orthorhombic Ru3Pt(100) surface in Imm2, 6.8 Å thick film / r²SCAN (remark: doubtful: it includes the strain energy of another functional's geometry) / γ_surf: 3.04 J m⁻²
AlCu in P4/mmm, (110) surface, 11.8 Å film / PW91 (remark: doubtful: it includes the strain energy of another functional's geometry) / γ_surf: 1.01 J m⁻²